Crystal	Space group	Method	Remark	Top optical phonon [cm⁻¹]
Cs3Y2(NH2)9	R-3c	r2SCAN	has imaginary modes; without LO-TO splitting	3554